Computed values

With r2SCAN+D3, we obtain for GeS glass (atomic ratio Ge:S = 40:60) (remark: a learned potential made the glass) an E_form of -0.251 eV/atom.